ordered Sr$_{0.75}$Ca$_{0.25}$S (No. 65), Te$_{\mathrm{S}}$ (next to 1 Ca and 5 Sr), substitution level 1/16
functional: HSE06 hybrid DFT
calculated widest DOS gap near the Fermi level E$_F$: 3.188 eV
calculated highest occupied to lowest unoccupied eigenvalue gap: 3.188 eV

KH$_2$N (No. 18)
functional: HLE17
calculated widest DOS gap near the Fermi level E$_F$: 3.696 eV
calculated highest occupied to lowest unoccupied eigenvalue gap: 3.696 eV